r2SCAN gives Ir2AuIn4 (R-3m) a plasma frequency of 4.74 eV, an rms band velocity at the Fermi level of 6.46 ×10⁵ m/s, a figure of merit ρ$_{0λ}$ of 15.1 ×10⁻¹⁶ Ω m², a minimum plasma frequency of 4.22 eV, an ω$_p$,max of 4.98 eV and a product of bulk resistivity and mean free path (ρ$_{0λ}$) along the optimal axis of 14.4 ×10⁻¹⁶ Ω m².
r2SCAN gives Ba3Au2Sn3 (Cmcm) a plasma frequency of 2.05 eV, an rms band velocity at the Fermi level of 2.69 ×10⁵ m/s, a figure of merit ρ$_{0λ}$ of 36.3 ×10⁻¹⁶ Ω m², a minimum plasma frequency of 1.37 eV, an ω$_p$,max of 2.79 eV and a product of bulk resistivity and mean free path (ρ$_{0λ}$) along the optimal axis of 22.5 ×10⁻¹⁶ Ω m².